Computed values

HSE06 + spin-orbit coupling run on Ga0.125Al0.875As/Ga0.375In0.625P (substrate: GaAs(001)) finished: band offset CBM(second layer) − CBM(first layer) = -0.171 eV, band offset VBM(first layer) − VBM(second layer) = -0.0486 eV, calculated bandgap of the first layer = 1.96 eV, calculated bandgap of the second layer = 1.75 eV
a dielectric-dependent hybrid + spin-orbit coupling run on β-Ga2O3/β-AlGaO3 (substrate: β-AlIn0.25Ga0.75O3(001)) finished: band offset CBM(second layer) − CBM(first layer) = 0.875 eV, calculated bandgap of the first layer = 5.10 eV, calculated bandgap of the second layer = 6.11 eV
HSE06 + spin-orbit coupling run on Ga0.125In0.875As/InP0.25As0.75 (substrate: GaSb(001)) finished: band offset CBM(second layer) − CBM(first layer) = 0.125 eV, band offset VBM(first layer) − VBM(second layer) = 0.0917 eV, calculated bandgap of the first layer = 0.218 eV, calculated bandgap of the second layer = 0.435 eV
HSE06 + spin-orbit coupling run on Hg0.4375Cd0.125Mg0.4375S/Ge0.90625Si0.09375 (substrate: Ge(110)) (remark: this method failed a lab check: barrier for electrons) finished: band offset CBM(second layer) − CBM(first layer) = 0.350 eV
HSE06 + spin-orbit coupling run on Ge0.28125Si0.71875/Ge0.34375Si0.65625 (substrate: Si(001)) finished: band offset CBM(second layer) − CBM(first layer) = 0.0254 eV, band offset VBM(first layer) − VBM(second layer) = -0.0647 eV, calculated bandgap of the first layer = 0.915 eV, calculated bandgap of the second layer = 0.875 eV
HSE06 + spin-orbit coupling run on ZnSe/Zn0.9375Mg0.0625S0.75Te0.25 on GaAs(001) finished: band offset CBM(second layer) − CBM(first layer) = 0.104 eV, band offset VBM(first layer) − VBM(second layer) = -0.168 eV, calculated bandgap of the first layer = 2.32 eV, calculated bandgap of the second layer = 2.25 eV
HSE06 + spin-orbit coupling run on Zn0.75Mg0.25Se/Ge on Ge(110) (remark: this method failed a lab check: barrier for electrons) finished: band offset CBM(second layer) − CBM(first layer) = -0.119 eV
HSE06 + spin-orbit coupling run on InAs/InSb0.1875As0.8125 (substrate: GaSb(001)) finished: band offset CBM(second layer) − CBM(first layer) = 0.0588 eV, band offset VBM(first layer) − VBM(second layer) = -0.211 eV, calculated bandgap of the first layer = 0.263 eV, calculated bandgap of the second layer = 0.111 eV